Within HISS, AgZn2GaSe4 in Pm is found to have a calculated largest energy gap near the Fermi level of 0.957 eV and a calculated E_LUMO − E_HOMO of 0.957 eV.